BEEF-vdW against the same mixture predicts that ScTe5 (Cmcm, orthorhombic) (compare: mixture) has an E(compound) − E(competing-phase mixture) in BEEF-vdW of 45 meV per atom.
BEEF-vdW against the same mixture predicts that BaLaCu4 (P6/mmm, hexagonal) (compare: mixture) has an E(compound) − E(competing-phase mixture) in BEEF-vdW of -46 meV per atom.
BEEF-vdW against the same mixture gives Nd3Lu4Mg13 (P4mm, tetragonal) (compare: mixture) an E(compound) − E(competing-phase mixture) in BEEF-vdW of 19 meV per atom.
BEEF-vdW against the same mixture predicts that La3AlC (Pm-3m, cubic) (compare: mixture) has an E(compound) − E(competing-phase mixture) in BEEF-vdW of 41 meV per atom.
BEEF-vdW against the same mixture gives Sc2Ni2In (P4/mbm, tetragonal) (compare: mixture) an E(compound) − E(competing-phase mixture) in BEEF-vdW of -19 meV per atom.